Simulation summary

Within DFT-r2SCAN, an In atom (bonded to 5 O; 2.66 Å from the defect) at interstitial H (charge +1; as a hydroxyl; nearest metals Ga at 2.4 Å, Ga at 2.5 Å, Ga at 2.6 Å, Ga at 2.6 Å and In at 2.7 Å) in amorphous In-Ga-Zn oxide (In:Ga:Zn = 1:4:1) (remark: such values missed their lab check, which had only other elements; a learned potential made the glass) is found to have a quadrupole coupling C_Q of ¹¹⁵In of -227 MHz and a field-gradient asymmetry η of 0.36.
Within DFT-r2SCAN, Pt_Ga in CuAu-ordered Ga0.5Al0.5As (ordered alloy) is found to have a distance from the Pt atom to its nearest neighbour, As (charge +2) of 2.43 Å, a displacement of the Pt atom from the lattice site (charge +2) of 0.06 Å, a distance from the Pt atom to its nearest neighbour, As (charge -2) of 2.44 Å and a displacement of the Pt atom from the lattice site (charge -2) of 0.07 Å.
Within DFT-r2SCAN, an In atom (neighbours O at 2.07, 2.12, 2.14 and 2.16 Å; nearest metal Zn at 2.96 Å; 2.42 Å from the defect) at an O vacancy (charge +1; the missing O was bonded to 1 In, 1 Ga and 2 Zn; nearest metals Ga at 1.7 Å, In at 2.4 Å, Zn at 2.4 Å, Zn at 2.9 Å and Zn at 3.4 Å) in amorphous InGaZnO4 (cooled at 270 K/ps) (remark: not checked against measurements; a learned potential made the glass; the structure isn't a minimum in HSE06; this method's Ga and In couplings were 30 to 70% too small in two measured radicals; the isotropic part lacks core polarization; this form is never the stable one in HSE06) is found to have an isotropic ¹¹⁵In hyperfine coupling of 315 MHz, a principal ¹¹⁵In hyperfine value (smallest in size) of 294 MHz, a principal ¹¹⁵In hyperfine value (middle in size) of 296 MHz and a principal ¹¹⁵In hyperfine value (largest in size) of 355 MHz.
Within PBEsol ΔSCF on r2SCAN+rVV10 geometries, a Cl atom (in Cl2Si; bonded to Si; one of 2 alike) of reacted SiCl2 (turned into Cl2HOSi (with OH from the slab, on Al)) on OH-terminated amorphous Al2O3 (7.2 OH nm⁻²) (θ = 0.90 nm⁻²) (remark: not checked against measurements; one small patch, and a learned potential made the glass; the surface is metastable, as it has a lower form; other products may be lower) is found to have a core-level Cl 2p3/2 binding-energy shift (relative to Cl bonded to Si in gaseous SiCl2) of -1.98 eV.
Within transition-state theory on optB88-vdW//r2SCAN+rVV10, the reaction Mo(PhEt)2 → Mo(PhEt)* + PhEt* (Mo(PhEt)2 = bis(ethylbenzene)molybdenum) at a full inhibitor layer of acetylacetone (enol) (bound by Hacac → C5H7O2* + ½ H2; 3.3 per nm²) on Mo(110) (clean surface) (1.54 nm² supercell, gas pressure 10 Pa) (remark: not checked against measurements; a structure isn't fully relaxed; from a constrained structure, not a true saddle; its electronic state is in doubt; the inhibitors move aside, over an unknown barrier; with estimated vibrations) is found to have a log10 of the rate constant of the reaction from the adsorbed state in s⁻¹ (250 °C) of -70.3.
one Cs atom on suspended single-layer 1H-WSe2 containing one W vacancy was studied in rev-vdW-DF2 on r2SCAN+rVV10 geometries (remark: not checked against measurements), where its barrier to pass through the sheet from where it lands (from above) equals 4.82 eV and its barrier to pass through the sheet from where it lands (from below) equals 4.82 eV.
Within B2GP-PLYP-D3(BJ)//ωB97X-D3(BJ), the gas-phase reaction e + Fe(CO)4(PH3) → PH3⁺ + Fe(CO)4 + 2e (remark: not checked against measurements; the double hybrid and the other functionals disagree; a ground state's spin is unsure; spin-contaminated) is found to have a thermochemical threshold energy at 0 K of 12.91 eV.
The etch step (*Si)2(*SiF)Si• + NF3(g) → (*Si)2(*SiF)SiF + NF2(g) (the dangling bond taking F from NF3) on F-terminated Si(100)-(2×1) (one F per dimer atom) (1.18 nm² supercell) was studied in HSE06-D3(BJ)//r2SCAN+rVV10 with a CCSD(T) cluster correction (remark: not checked against measurements), where its adsorption energy before reaction (negative if bound) equals -0.13 eV, its reaction energy (from the separated reactants to the separated products) equals -3.24 eV, its reaction energy (from the separated reactants to the adsorbed products, before desorption) equals -3.34 eV and its desorption energy of the gaseous product equals 0.10 eV.
Within rev-vdW-DF2, an adlayer of Cp on Si-terminated NiSi2(111) (1.54 nm² cell) (remark: not checked against measurements) is found to have a mean formation energy per adsorbate (0.7 per nm², against CH4(g) and H2(g)) of 5.20 eV, a mean formation energy per adsorbate (1.3 per nm², against CH4(g) and H2(g)) of 5.32 eV, a mean formation energy per adsorbate (2.0 per nm², against CH4(g) and H2(g)) of 5.35 eV, a mean formation energy per adsorbate (2.6 per nm², against CH4(g) and H2(g)) of 5.39 eV, a mean formation energy per adsorbate (3.9 per nm², against CH4(g) and H2(g)) of 5.45 eV and a mean formation energy per adsorbate (5.2 per nm², against CH4(g) and H2(g)) of 5.90 eV.
Within ωB97M-V//ωB97X-D3(BJ), the dissociation of gaseous MoBr(CO)2⁺ into Mo(CO)2 and Br⁺ (remark: not checked against measurements; a ground state's spin is unsure) is found to have a dissociation energy at 0 K of 7.76 eV.
An O vacancy (charge +1; the missing O was bonded to 1 In and 3 Zn; nearest metals Zn at 1.7 Å, In at 1.8 Å, Zn at 2.2 Å, Zn at 2.7 Å and In at 3.2 Å) in amorphous In-Zn-O with In:Zn = 1:2 was studied in DFT-HSE06 (remark: not checked against measurements; a learned potential made the glass; it may ionize in a larger cell), where its energy relative to the mean of the two neighbouring charge states (positive if this form is never stable) equals 0.36 eV.
S-substitutional Bi in freestanding ML 1T-SnS2 was studied in dielectric-dependent range-separated hybrid r2SCAN (remark: such values missed their lab check), where its transition level above valence band (+1/0) equals 2.02 eV, its transition level below conduction band (+1/0) equals 1.57 eV, its transition level relative to the vacuum level (+1/0) equals -6.01 eV, its transition level above valence band (0/-1) equals 2.22 eV, its transition level below conduction band (0/-1) equals 1.36 eV and its transition level relative to the vacuum level (0/-1) equals -5.80 eV.
Within PBEsol on HSE06 geometries, the Cu_Zn–Va_Zn center in ZnO (zinc monoxide) (charge -1, spin 1, about Cs symmetry, nucleus: O with 1 Cu at 1.93 Å and 3 Zn at 1.96 to 2.00 Å, 1.93 Å from the atom with the most spin) is found to have an isotropic ¹⁷O hyperfine coupling a of -5.64 MHz, an axial ¹⁷O hyperfine coupling b (A∥ = a + 2b) of 4.50 MHz, a quadrupole coupling eQVzz/h of ¹⁷O of 1.06 MHz and a net spin on the atom (in its Voronoi cell) of 0.108 electrons.
a free-standing (110) film of 6 cation layers cut from tetragonal (P42/nmc) Hf0.5Zr0.5O2 (indexed on a 3.6 × 3.6 × 5.2 Å cell, Hf and Zr in alternate planes, with 1 × (O replaced by 2 F) on each face per 26 Å² cell) was studied in r2SCAN on r2SCAN+rVV10 geometries (remark: not checked against measurements), where its energy of the crystal that it was cut from relative to the bulk monoclinic (P21/c) phase equals 114.1 meV per cation.
A surface Zr atom (bonded to 6 O, and to Cl of the adsorbate; 1.6 Å below the adsorbate-free surface's top heavy atom; one of 2 alike) beside the adsorbed product of the step O-H* + SiCl4 → O-SiCl3* + HCl on hydroxylated monoclinic ZrO2(-111), with 4.5 bridging OH per nm² (coverage 0.75 per nm²) was studied in PBEsol ΔSCF on r2SCAN+rVV10 geometries (remark: its lab check passed, but had no case like this; the product may have lower forms; less sure for a transition metal in a compound), where its core-level Zr 3d5/2 binding-energy shift (relative to the substrate's own line) equals -0.01 eV.
Within PBE0-D3(BJ)//ωB97X-D3(BJ), neutral loss of NH2 on electron ionization of gaseous WCl5(NH2) (products: WCl5⁺ + NH2 + 2 e⁻) (remark: not checked against measurements) is found to have a thermochemical threshold energy at 0 K of 10.80 eV.
Within r2SCAN-D4//ωB97X-D3(BJ), the gas-phase dissociative electron attachment e⁻ + ZrCl2(NMe2)2 → ZrCl(NMe2)2 + Cl⁻ (remark: not checked against measurements) is found to have a thermochemical threshold energy at 0 K of 1.63 eV.
the gas-phase reaction AlEtCl2 → AlEtCl + Cl was studied in a collision-limit estimate on ωB97M(2)//PBE0-D3(BJ) (remark: not checked against measurements), where its log10 of an upper bound on the high-pressure rate constant in s⁻¹ (200 °C) equals -37.4, its log10 of an upper bound on the high-pressure rate constant in s⁻¹ (300 °C) equals -27.8 and its log10 of an upper bound on the high-pressure rate constant in s⁻¹ (400 °C) equals -21.1.
Within CCSD(T)//ωB97X-D3(BJ), gas-phase I⁺ formation via e⁻ + SiI → Si + I⁺ + 2e⁻ (remark: not checked against measurements) is found to have a thermochemical threshold energy at 0 K of 13.21 eV.
Within DFT-PBEsol, tetragonal diplatinum silicide (remark: not checked against measurements) is found to have an electron-phonon coupling constant λ of 0.264, a transport electron-phonon coupling constant λ_tr (along a) of 0.162, a transport electron-phonon coupling constant λ_tr (along c) of 0.361 and a logarithmic average phonon energy ω_log of 11.5 meV.
Within DFT-r2SCAN, wurtzite-structure GaN containing 4.17 at.% zinc and 4.17 at.% zirconium relative to total cations (fully relaxed Ga44Zn2Zr2N48 supercell, one special quasi-random structure) (remark: not checked against measurements) is found to have a static permittivity perpendicular to c (at fixed strain) of 10.01 and a static permittivity along c (at fixed strain) of 11.33.
One Ar atom in AlN glass (at the transition state in the bottleneck of one simulation cell, centered 1.41 Å from the nearest atom of the unperturbed glass, shortest contact Ar···Al 2.11 Å) was studied in r2SCAN+rVV10 (remark: a learned potential made the glass; bonds of the glass change; one of the path's saddles is unconfirmed, so the barrier may be too low; a lower path may be missing), where its Bader charge of Ar equals -0.21 e, its largest displacement of an atom of the glass equals 1.11 Å and its strain energy of the glass equals 3.23 eV.
adsorbed H2 on Sc–Si-terminated ScSi(010) (lattice constants ordered c < a < b) was studied in detailed balance with unit sticking on RPBE//rev-vdW-DF2 (remark: the same calculation in rev-vdW-DF2 missed its lab check on binding energies), where its log10 of the desorption rate constant in s⁻¹ (200 °C) equals 13.6, its log10 of the desorption rate constant in s⁻¹ (300 °C) equals 13.6 and its log10 of the desorption rate constant in s⁻¹ (400 °C) equals 13.5.
the reaction Rh(C2H4)2(Cp)* + O* → Rh(cyclo[CCHCHCHCH])(C2H4)2* + OH* on Rh(111) was studied in r2SCAN+rVV10//rev-vdW-DF2 (remark: this method puts whole depositions too far uphill; the slab's lower magnetic state isn't used), where its reaction energy (each species adsorbed separately) equals -1.67 eV.
Within DFT-PBEsol, the θ-CuAl2/F/θ-CuAl2 stack ((110) leads, Al-terminated bottom lead, Al2-terminated top lead, 8.2 F atoms/nm²) (listed in order from bottom to top, close-packed rows aligned in plane) (remark: the same calculation in r2SCAN missed its lab check; an idealized interface) is found to have a work of separation (at the weakest cut) of 0.76 J/m².
Within transition-state theory with Eckart tunneling on PW6B95-D3(BJ)//ωB97X-D3(BJ), the gas-phase reaction Si(CH3)2(N(CH3)2)2 + cyclo[NHSiH2NHSiH2] → Si(CH3)2(N(CH3)2)(cyclo[NSiH2NHSiH2]) + HN(CH3)2 (second reactant: a molecular model of a silazane ring of two Si; surface modeled: silicon nitride) (remark: not checked against measurements; a structure keeps a stray imaginary mode) is found to have a log10 of the rate constant in cm³ molecule⁻¹ s⁻¹ (100 °C, high-pressure limit) of -32.1, a log10 of the rate constant in cm³ molecule⁻¹ s⁻¹ (200 °C, high-pressure limit) of -28.7, a log10 of the rate constant in cm³ molecule⁻¹ s⁻¹ (300 °C, high-pressure limit) of -26.5 and a log10 of the rate constant in cm³ molecule⁻¹ s⁻¹ (400 °C, high-pressure limit) of -24.9.
the product complex of the gas-phase reaction WF6 + Si(OH)(CH3)(OSiH3)2 → W(OSi(CH3)(OSiH3)2)F5 + HF (singlet; second reactant: a molecular model of a silanol beside a methyl; surface modeled: a low-k organosilicate) was studied in ωB97M-V//ωB97X-D3(BJ) (remark: not checked against measurements), where its enthalpy at 298 K relative to the separated reactants equals -48.1 kJ/mol.
Within transition-state theory on r2SCAN+rVV10, the reaction Ru(tmm)(CO)3 → Ru(tmm)(CO)2* + CO (Ru(tmm)(CO)3 = tricarbonyl(trimethylenemethane)ruthenium) at a full inhibitor layer of butanoic acid (bound by nPrCOOH + OH* → C4H7O2* + H2O; 3.4 per nm²) on amorphous SiO2 with 4.1 OH per nm² (1.45 nm² cell, gas at 10 Pa) (remark: not checked against measurements; an unconfirmed saddle; one patch of a glass that a learned potential made; the slab has a lower form; with estimated vibrations) is found to have a Arrhenius activation energy of the reaction from the adsorbed state (250 °C) of 1.93 eV, a log10 of the prefactor of the reaction from the adsorbed state in s⁻¹ (250 °C) of 11.9, a log10 of the rate constant of the reaction from the adsorbed state in s⁻¹ (250 °C) of -6.6, a log10 of the reverse rate constant in s⁻¹ (250 °C) of 11.5 and a log10 of the reaction probability per collision (250 °C) of -18.6.
A Ga atom (bonded to 4 O; 3.69 Å from the defect) at an O vacancy (charge +2; the missing O was bonded to 1 In, 1 Ga and 2 Zn; nearest metals Zn at 2.4 Å, In at 2.4 Å, Zn at 2.6 Å, Ga at 2.8 Å and Ga at 3.6 Å) in amorphous indium gallium zinc oxide with an atomic ratio of In:Ga:Zn = 1:1:2 was studied in DFT-r2SCAN (remark: such values missed their lab check; a learned potential made the glass; includes a lasting rearrangement of the glass), where its quadrupole coupling C_Q of ⁷¹Ga equals -21.2 MHz and its field-gradient asymmetry η equals 0.77.
Within transition-state theory on rev-vdW-DF2//r2SCAN+rVV10, the reaction Mo(CO)6 → Mo(CO)5* + CO* on bare cubic TaN(100), distorted (1.54 nm² supercell, gas pressure 10 Pa) (remark: this method missed its lab check on sticking probabilities; a structure isn't fully relaxed; its electronic state is in doubt; the ideal slab's distortion is peculiar to this cell; the saddle may be that of another motion) is found to have a Arrhenius activation energy of the reaction from the adsorbed state (250 °C) of 0.61 eV, a log10 of the rate constant of the reaction from the adsorbed state in s⁻¹ (250 °C) of 7.6, a log10 of the reverse rate constant in s⁻¹ (250 °C) of 11.0 and a log10 of the forward rate per site in s⁻¹, ignoring the reverse reaction (250 °C) of 4.2.
The reaction [C5H14NSi]* + Mo(NMe2)4 → NMe2* + [C5H14NSi]Mo(NMe2)3* (Mo(NMe2)4 = tetrakis(dimethylamido)molybdenum) at a full inhibitor layer of (dimethylamino)trimethylsilane (bound by SiMe3(NMe2) → SiC5H14N* + ½ H2; 2.0 per nm²) on W(110) (clean surface) (1.48 nm² supercell, gas pressure 10 Pa) was studied in transition-state theory on r2SCAN+rVV10 (remark: not checked against measurements; with estimated vibrations), where its log10 of the prefactor of the reaction from the adsorbed state in s⁻¹ (250 °C) equals 8.6 and its log10 of the rate constant of the reaction from the adsorbed state in s⁻¹ (250 °C) equals -16.2.
An H atom (neighbours Ga at 1.61 Å (which has 3 O), In at 2.09 Å (5 O); nearest O at 2.68 and 2.69 Å) at an O vacancy holding one H (charge +1; as H on metal; the missing O was bonded to 1 In and 2 Ga; nearest metals Ga at 1.7 Å, In at 2.0 Å, Ga at 2.8 Å, Ga at 2.9 Å and Ga at 3.3 Å) in amorphous indium gallium zinc oxide with an atomic ratio of In:Ga:Zn = 2:3:1 was studied in DFT-r2SCAN (remark: such values missed their lab check, which had only other elements; a learned potential made the glass), where its quadrupole coupling C_Q of ²H equals 0.073 MHz and its field-gradient asymmetry η equals 0.22.